Relaxed structures from a DFT study of the reaction SiH4* + F* → SiH3* + HF* on Si-terminated Mo3Si(110) precovered with 17.7 F per nm²

They can include metastable forms and reference structures, such as a clean host or a free molecule. Learned potentials proposed many of the starting structures, and made any amorphous part.

A slab (F24Mo48Si24), relaxed in rev-vdW-DF2 with the first 32 atoms held:
96
Lattice="11.9807 0 0 -3.9936 11.2955 0 0 0 25" pbc="T T F"
Si 5.99 0 6
Si 9.984 1.412 6
Si 1.997 2.824 6
Si 5.99 4.236 6
Si -1.997 5.648 6
Si 1.997 7.06 6
Si 5.99 8.472 6
Si -1.997 9.884 6
Mo 0.499 0.706 6.865
Mo 3.494 0.706 6.865
Mo -0.499 3.53 6.865
Mo 8.486 3.53 6.865
Mo 4.493 6.354 6.865
Mo 7.488 6.354 6.865
Mo 0.499 9.178 6.865
Mo 3.494 9.178 6.865
Mo 7.987 0.706 7.729
Mo 5.99 2.118 7.729
Mo 3.994 3.53 7.729
Mo 1.997 4.942 7.729
Mo 0 6.354 7.729
Mo -1.997 7.766 7.729
Mo 7.987 9.178 7.729
Mo 5.99 10.589 7.729
Mo 1.498 2.118 8.594
Mo 10.483 2.118 8.594
Mo 6.489 4.942 8.594
Mo 9.485 4.942 8.594
Mo 2.496 7.766 8.594
Mo 5.491 7.766 8.594
Mo -1.498 10.589 8.594
Mo 1.498 10.589 8.594
Si 11.972 0.008 9.441
Si 4.005 1.426 9.402
Si 7.97 2.814 9.416
Si 0.017 4.236 9.422
Si 3.987 5.669 9.442
Si 8 7.032 9.44
Si -0.012 8.455 9.405
Si 4.007 9.894 9.423
Mo -2.514 9.134 10.333
Mo 9.434 0.661 10.379
Mo 6.52 0.757 10.372
Mo 5.428 3.464 10.384
Mo 2.519 3.6 10.372
Mo 1.455 6.303 10.388
Mo -1.475 6.41 10.378
Mo 6.541 9.231 10.353
Mo 9.983 3.558 11.035
Mo 5.989 6.358 11.019
Mo 2.001 9.162 11.017
Mo 2.011 0.729 11.058
Mo 0.025 10.585 11.123
Mo -0.028 2.094 11.218
Mo 7.934 4.86 11.219
Mo 4.008 7.836 11.233
Mo 8.374 7.721 11.937
Mo 4.254 1.989 11.956
Mo 7.675 2.156 11.969
Mo 0.273 4.84 11.964
Mo 3.667 5.046 11.973
Mo -0.361 7.91 11.957
Mo 4.297 10.554 11.985
Mo 7.679 10.591 12.014
Si -1.875 10.094 12.896
Si 1.486 2.575 13.224
Si 9.458 5.306 13.192
F 6.167 6.68 13.204
Si 2.583 7.492 13.291
Si 1.171 10.935 13.324
Si 10.679 1.679 13.359
F 3.119 3.068 13.524
Si 6.741 4.462 13.541
F 9.022 1.383 13.623
F 5.066 4.443 13.618
F -0.93 5.719 13.622
F 0.935 7.274 13.635
Si 5.398 8.285 13.555
F 7.051 8.828 13.572
F 2.813 11.161 13.637
F -1.38 8.579 13.697
F 1.015 4.12 13.848
F 4.787 1.188 13.932
F 6.911 2.82 13.932
F 2.967 5.958 13.908
F 8.887 6.763 13.873
F 4.972 9.929 13.923
F 11.134 0.168 13.979
F -1.884 10.77 14.361
F 9.253 4.347 14.468
F 1.386 1.801 14.613
F 2.818 8.396 14.594
F 0.79 10.081 14.615
F 10.906 2.534 14.685
F 6.936 5.075 14.999
F 5.254 7.808 15.072
